Calculations on Ni3Cu3Sn2 [Pmm2, #25] with DFT-PBEsol yield a N(E) within ~0.2 eV of E_F of 0.551 states/eV per atom.